Simulation summary

GaNb<sub>2</sub>Rh(110) slab (Pmmm), 11.6 Å film by DFT (PBE) → work function 4.64 eV